First-principles data

(Mg, Ti)-codoped w-GaN with Mg on 4.17% and Ti on 4.17% of cation sites, cell and ions relaxed to zero stress, single Ga44Mg2Ti2N48 SQS cell by r²SCAN+rVV10 -> mean Born effective charge of N, ⊥ c -2.65 e, Z*33(N), mean, with axis 3 along c -2.80 e
AlN, point defect V_Al, μ_tot(q = 0) = 3 μB, μ_tot(q = -1) = 2 μB by DFT (r2SCAN) (remark: this method missed its lab check) -> (0/-) defect level above the top of the valence band 1.52 eV, (0/-) defect level below the bottom of the conduction band 3.39 eV
Al(CH3)3 adsorbed on Al-terminated θ-CuAl2(001) precovered with 2.2 acac per nm², 1.83 nm² cell, acac: acetylacetonate by rev-vdW-DF2 (remark: this method missed its lab check on clean surfaces; the layer has a lower arrangement that the search missed) -> E_ads (negative if bound) -0.46 eV
B-Ta2O5, point defect Al_Ta by DD-RSH-CAM -> shortest Al–O separation, defect charge 0 1.78 Å, aluminum displacement from the lattice site in the 0 charge state 0.19 Å, shortest Al–O separation, defect charge -1 1.87 Å, aluminum displacement from the lattice site in the -1 charge state 0.19 Å, shortest Al–O separation, defect charge -2 1.82 Å, aluminum displacement from the lattice site in the -2 charge state 0.11 Å
cubic Zr3Al (#221), point defect V_Zr by PBEsol + defect scattering theory (remark: not checked against measurements) -> specific residual resistivity (dilute limit) 27.3 μΩ cm per at.%
pristine NiAl(110), O atom (bonded to C, and to Al of the surface; one of 2 alike) of intact adsorbed Mo(CO)6, adsorbed at a surface density of 1.08 × 10¹⁴ per cm² by r²SCAN+rVV10 (remark: at best metastable, as a reacted form is lower) -> O-C bond distance 1.24 Å, adsorbate–substrate bond distance d(O–Al) 1.98 Å, height along the surface normal, measured from the adsorbate-free slab's topmost heavy atom 2.0 Å
lanthanum- and yttrium-doped Pca2_1 ZrO2 with the two dopants on 6.25% and 6.25% of the cation sites respectively and 3.12% of the O sites vacant for charge compensation, no applied stress, random alloy modelled by one Zr28La2Y2O62 SQS, single-domain, axis convention: 1 the longest axis, 3 parallel to P on the fluorite-referenced branch by DFT (PBEsol) (remark: not checked against measurements; the polar phase is strongly distorted) -> elastic constant C11 296 GPa, elastic constant C22 365 GPa, elastic constant C33 363 GPa, elastic constant C23 133 GPa, elastic constant C13 103 GPa, elastic constant C12 135 GPa
slab model of the monoclinic HfO2 (111) surface (P21/c, free-standing, 5 cation layers), adsorbate density 5 H2O/49 Å² on each face by one-shot HSE06 on r²SCAN+rVV10 orbitals and geometries (remark: this method missed its lab check; some molecules are loosely bound and turn easily; sensitive to the arrangement of H; the k-mesh can miss a band edge) -> ionisation energy from the bulk band edge (mean of both faces) 6.08 eV
gaseous SiMeCl3, name: trichloro(methyl)silane by ωB97M-V//ωB97X-D3(BJ) -> electron affinity E(optimized neutral) − E(optimized anion) 0.22 eV
gaseous CF3OCH3⁻, doublet, in loosely held pieces, anion of: methyl trifluoromethyl ether by ωB97X-D3(BJ) -> d_min(C–H) 1.083 Å, d_min(C–O) 1.223 Å, d_min(C–F) 1.422 Å
tetragonal (P42/nmc) ZrO2 with Mg on 3.12% of the cation sites and W on 3.12% of the cation sites, stress-free, one quasi-random Zr30MgWO64 cell by hybrid DFT (HSE06) (remark: the same calculation in r2SCAN+rVV10 missed its lab check; the tetragonal cell is distorted, and is tetragonal only on average) -> average clamped static dielectric constant 57.4, lowest principal low-frequency permittivity at constant strain, electronic plus ionic 19.4, intermediate principal static κ at fixed strain 72.8, largest principal low-frequency dielectric constant, clamped (fixed strain) 80.1
amorphous InGaZnO4 generated with a cooling rate of 270 K/ps, O atom (bonded to 1 In, 1 Ga and 2 Zn; to 1 In, 1 Ga and 1 Zn without the defect; 3.40 Å from the defect) at interstitial H (charge +1; as a hydroxyl; nearest metals In at 2.7 Å, Zn at 2.8 Å, In at 2.8 Å, In at 3.1 Å and In at 3.1 Å) by LAK on r²SCAN geometries (remark: such values missed their lab check; a learned potential made the glass; includes a lasting rearrangement of the glass) -> C_Q(¹⁷O) 3.11 MHz